We ran rev-vdW-DF2 on CH3N(CH3)CH2CHN(CH2)CH2 adsorbed on Si-terminated NiSi2(111) and found that its d(C_ads–Si_surf), shortest is 2.01 Å, its maximum C-N bond length within the adsorbate is 1.46 Å and its carbon–carbon bond length in the adsorbate is 1.53 Å. When the transition state of the gas-phase abstraction TiBr4 + H → TiBr3 + HBr (doublet path) is calculated with ωB97X-D3(BJ), the imaginary frequency ν‡ (absolute value) is 1272 1/cm, the total Hirshfeld charge of the reactant 1 fragment is -0.01 e and the spin density summed over the first reactant's atoms is 0.37. When the point defect Ta_i in hexagonal boron nitride is calculated with DD-RSH-CAM (remark: a lower state may be missing; this method missed its lab check on levels), the ZPL (h⁺ capture at q = 0) is 3.78 eV, the lattice reorganization energy λ (h⁺ capture, initial q = 0) is 0.53 eV, the average phonon energy ⟨ħω⟩ for hole trapping at a defect of charge 0 is 115 meV, the Huang–Rhys factor S (lower bound, hole capture, q = 0) is 4.6, the classical nonradiative hole-trapping barrier (defect charge 0 before capture) is 5.01 eV and the photoluminescence peak energy for radiative recombination of a valence-band hole with the defect in charge state 0 is 3.25 eV. We ran LAK + Boltzmann transport with a constant mean free path on Sr2Au6Zn3 in R-3c, rhombohedral (DFT-r2SCAN optimised crystal structure) (remark: not checked against measurements) and found that its transverse orbital magnetoresistance ratio averaged over three axes for field times mean free path of 100 T nm is 6.9 %, its transverse orbital magnetoresistance ratio averaged over three axes for field times mean free path of 1000 T nm is 120 %, its orbital LMR at B × MFP = 100 T nm (mean of three axes) is 3.9 % and its orbital LMR at B × MFP = 1000 T nm (mean of three axes) is 51 %. We ran harmonic transition-state theory on RPBE//rev-vdW-DF2 on AlH2(N(CH3)3)(ads) → AlH(N(CH3)3)(ads) + H(ads) on Al3Sc(111) (Al/Sc-terminated) and found that its log10 of the rate constant of the forward reaction in s⁻¹ at 200 °C is 9.1, its log10 of the rate constant of the forward reaction in s⁻¹ at 300 °C is 9.8, its log10 of the rate constant of the forward reaction in s⁻¹ at 400 °C is 10.3 and its log10 of the reverse rate constant in s⁻¹ at 300 °C, per site at unit coverages is 10.0. When the band of the torsion of OH bonded to Si (the higher in wavenumber of 2 such; one mode per cell) at the reacting site after the step O-H* + HfCl4 → O-HfCl3* + HCl on amorphous SiO2 with 4.1 OH per nm² (1.5 nm² cell) is calculated with r2SCAN+rVV10 (remark: such values missed their lab check in r2SCAN+rVV10; one small patch, and a learned potential made the glass; the product may have lower forms; less sure, as it couples to atoms that were held), the ν̃_harm is 595 1/cm and the ω_harm (D in place of H) is 437 1/cm. We ran ωB97X-D3(BJ) on gaseous Ru(OH)⁻ (quintet, anion of: hydroxoruthenium) (remark: a ground state's spin is unsure) and found that its zero-point energy correction is 0.301 eV. We ran r²SCAN on an O atom (bonded to 3 In; 3.55 Å from the defect) at an O vacancy holding two H (charge +2; as one H on metal and a hydroxyl; the missing O was bonded to 4 In and 1 Zn; nearest metals Zn at 2.0 Å, In at 2.3 Å, In at 2.6 Å, In at 2.7 Å and In at 2.8 Å) in amorphous In-Zn-O with In:Zn = 5:1 (remark: such values missed their lab check; a learned potential made the glass) and found that its C_Q(¹⁷O) is 5.69 MHz and its η (EFG) is 0.55. When non-polar orthorhombic (Pbcn) HfO2 with Mg on 3.12% of the cation sites and compensating vacancies on 1.56% of the O sites (stress-free, one quasi-random Hf31MgO63 cell) is calculated with GGA-PBEsol (remark: not checked against measurements), the relative energy with respect to the ferroelectric Pca2_1 phase is 74.6 meV per formula unit. We ran vdW-DF2 on MoO2Cl2/Al(111), clean surface (coverage 0.91 per nm², reacted: split into MoCl (on Al), 2 × O (on Al) and Cl (on Al), 2 Mo-O and 1 Mo-Cl bonds opened) (remark: the same calculation in r2SCAN+rVV10 missed its lab check; other products may be lower) and found that its reactive adsorption energy from the gas (negative if exothermic) is -3.55 eV. When a single tantalum atom substituted into the rhodium lattice 4.0 Å beneath the (110) face is calculated with RPBE on rescaled rev-vdW-DF2 geometries (remark: the same calculation in rev-vdW-DF2 missed its lab check on pure metals), the substitution energy E_sub (Ta on the Rh site, elemental solid reference states) is -2.22 eV and the segregation energy E_seg with respect to the same type of site at a depth of 5.2 Å (negative if this site is favoured) is -0.11 eV. When an Ag atom inserted into amorphous NbN (starting positions at the largest voids, after relaxation, mean over sites) is calculated with r²SCAN (remark: a learned potential made the glass), the Bader effective charge of Ag at its stable site, positive for electron loss is -0.33 e, the Bader volume of Ag at rest is 18.8 Å3, the magnetic moment of Ag at rest is 0.0 Bohr magnetons and the d_min(Ag–X) at rest, X = any neighbouring atom is 2.32 Å. We ran HSE06 on the point defect V_In in c-indium(III) oxide (In sublattice position coordinated by 6 O atoms, mean separation 2.18 Å, total spin magnetization 1 μB (charge state -2), 0 μB (charge state -3), metastable state of the -2 defect) (remark: one charge is never the lowest (negative U)) and found that its configuration-coordinate difference ΔQ between the q = -2 and q = -3 equilibrium geometries is 2.93 amu^½ Å and its largest atomic displacement between the -2 and -3 charge states is 0.17 Å. We ran PBE0-D3(BJ)//ωB97X-D3(BJ) on the gas-phase ligand exchange MoCp2Cl2 + AlH3 → MoHCp2Cl + AlH2Cl (remark: not checked against measurements) and found that its ΔH of reaction at 298 K is -120.4 kJ/mol. We ran r2SCAN+rVV10 on H2 adsorbed on a full inhibitor layer of acetylacetone (enol) (bound by Hacac + OH* → C5H7O2* + H2O; 2.0 per nm²) on amorphous TiO2 with 4.1 OH/nm² (surface cell area 1.46 nm²) (remark: this method missed its lab check on layers' densities and losses; one patch of a glass that a learned potential made) and found that its molecular adsorption energy, E(surface + molecule) − E(surface) − E(molecule) is -0.13 eV. We ran transition-state theory on r2SCAN+rVV10 on the reaction Si-O + H2 → Si-H + H-O of one molecule with one Si-O bond in amorphous SiOCN with 11% H (modelled as Si40O40N18C10H14) (at one 1.63 Å bond picked as typical, with the attacked Si bonded to 2 O, 1 N and 1 C, and the leaving O to 2 Si at an angle of 126° to the bond) (remark: not checked against measurements; the glass is a bond-switching model; the attacked bond doesn't fully break; no tunnelling or back reaction) and found that its log10 of the frequency factor in s⁻¹ at 25 °C, zero-point term included is 10.9, its log10 of the first-order rate constant in s⁻¹ at 400 °C for a molecule adjacent to the bond is -10.8, its log10 of the reaction rate per bond in s⁻¹ at 400 °C, in equilibrium with the gas at 1 bar is -14.8, its log10 of the frequency factor in s⁻¹ at 400 °C, zero-point term included is 10.8, its log10 of the first-order rate constant in s⁻¹ at 900 °C for a molecule adjacent to the bond is -1.7 and its log10 of the reaction rate per bond in s⁻¹ at 900 °C, in equilibrium with the gas at 1 bar is -5.7.